Q: What does HSE give for a (110)-oriented VWMoRu surface [F$\bar{4}$3m] (10.8 Å film)?
A: The DOS near E$_{F}$ (about ±0.2 eV) is 0.565 states/eV per atom.

Task: estimate the HSE result for a (100)-oriented BaSrGe$_{3}$ surface [Cmcm] (9.7 Å film).
Answer: DOS near E$_{F}$ (about ±0.2 eV) 0.386 states/eV per atom

Task: estimate the HISS result for a (100) film of Ti2C (about 10 Å thick, with Cr for the outermost Ti).
Answer: DOS near E$_{F}$ (about ±0.2 eV) 0.247 states/eV per atom, spin polarization near the Fermi level 20.53 % and highest spin moment of any atom 2.956 μB

Q: What does GGA-PBEsol give for a (0001)-oriented Y$_{4}$Ir$_{2}$Pd surface [R$\bar{3}$m] (15.6 Å film)?
A: The DOS near E$_{F}$ (about ±0.2 eV) is 0.579 states/eV per atom.

Q: What does HISS give for the (101) surface of TiAu2 [I4/mmm] (12.7 Å film)?
A: The DOS near E$_{F}$ (about ±0.2 eV) is 0.315 states/eV per atom, the spin polarization near the Fermi level is 12.84 % and the highest spin moment of any atom is 1.221 μB.

Q: What does BEEF-vdW give for a (11$\bar{2}$0)-oriented film of Ir$_{2}$CoAl (about 8 Å thick, with Ag for the outermost Al)?
A: The DOS near E$_{F}$ (about ±0.2 eV) is 1.109 states/eV per atom, the spin polarization near the Fermi level is -19.79 % and the highest spin moment of any atom is 1.603 μB.

Task: estimate the GGA-PBEsol result for the (111) surface of Ra2Sn [Fm-3m] (4.9 Å film).
Answer: DOS near E$_{F}$ (about ±0.2 eV) 0.919 states/eV per atom

Q: What does GAM give for Hf3Zr3GaSb2 [P-62m]?
A: The DOS near E$_{F}$ (about ±0.2 eV) is 0.374 states/eV per atom.

Q: What does optB86b-vdW give for the (100) surface of BaMg2AgZn [I4mm] (9.1 Å film)?
A: The DOS near E$_{F}$ (about ±0.2 eV) is 0.616 states/eV per atom.

Task: estimate the MS-B86bl result for a (11$\bar{2}$0)-oriented HfIrGe surface [P6$_{3}$mc] (10.6 Å film) (remark: doubtful: the cells may differ in a second way, such as a distortion that only some of them made, so their differences needn't come from the stated change).
Answer: DOS near E$_{F}$ (about ±0.2 eV) 0.311 states/eV per atom

Task: estimate the DFT-LDA result for a 2D form of TaMoS$_{3}$Se [Pmc2$_{1}$] (2 layers).
Answer: DOS near E$_{F}$ (about ±0.2 eV) 0.459 states/eV per atom

Task: estimate the SCAN+rVV10 result for a (101)-oriented NbSn$_{2}$ surface [I4/mcm] (8.6 Å film).
Answer: DOS near E$_{F}$ (about ±0.2 eV) 0.535 states/eV per atom

Q: What does GGA-PBEsol give for a (100)-oriented Ta$_{2}$Co surface [I4/mcm] (12.1 Å film)?
A: The DOS near E$_{F}$ (about ±0.2 eV) is 1.015 states/eV per atom.

Task: estimate the DFT-LDA result for a (110) film of YPd2Sn (about 7 Å thick, with Ni for the outermost Pd).
Answer: DOS near E$_{F}$ (about ±0.2 eV) 0.521 states/eV per atom

Q: What does r²SCAN give for a (010)-oriented Ca$_{2}$LaIr surface [Pnma] (14.4 Å film)?
A: The DOS near E$_{F}$ (about ±0.2 eV) is 0.766 states/eV per atom.

Q: What does HSE give for MoPtPd [Imm2]?
A: The DOS near E$_{F}$ (about ±0.2 eV) is 0.505 states/eV per atom and the Fermi velocity averaged over the Fermi surface is 5.802 10⁵ m/s.

Q: What does r²SCAN give for Ta$_{3}$TiC$_{2}$Sn$_{2}$ [P3m1]?
A: The DOS near E$_{F}$ (about ±0.2 eV) is 0.430 states/eV per atom.

Q: What does r²SCAN give for a (100)-oriented Pd$_{4}$Au$_{5}$ surface [I4/mmm] (17.0 Å film)?
A: The DOS near E$_{F}$ (about ±0.2 eV) is 0.592 states/eV per atom.

Q: What does GGA-PBEsol give for a (010)-oriented Zr$_{3}$Pt$_{3}$ZnAl$_{2}$ surface [Amm2] (12.2 Å film)?
A: The DOS near E$_{F}$ (about ±0.2 eV) is 0.712 states/eV per atom.

Task: estimate the MS-B86bl result for a (100)-oriented PdNi$_{4}$Cu$_{4}$ surface [I4/mmm] (7.6 Å film).
Answer: DOS near E$_{F}$ (about ±0.2 eV) 0.676 states/eV per atom, spin polarization near the Fermi level -53.72 % and highest spin moment of any atom 0.820 μB

Q: What does r²SCAN give for a (100)-oriented film of NbNiAs (about 9 Å thick, with Sb for the outermost As)?
A: The DOS near E$_{F}$ (about ±0.2 eV) is 0.588 states/eV per atom.

Q: What does r2SCAN+D4 give for a (11$\bar{2}$0)-oriented In$_{5}$P$_{3}$As$_{2}$ surface [R$\bar{3}$m] (3.9 Å film)?
A: The DOS near E$_{F}$ (about ±0.2 eV) is 0.220 states/eV per atom.

Q: What does r²SCAN give for a (101)-oriented Ta$_{5}$Pd surface [P4/mmm] (12.4 Å film)?
A: The DOS near E$_{F}$ (about ±0.2 eV) is 0.851 states/eV per atom.

Q: What does HSE give for a (110)-oriented TiMoSn surface [I4/mmm] (8.9 Å film)?
A: The DOS near E$_{F}$ (about ±0.2 eV) is 0.666 states/eV per atom.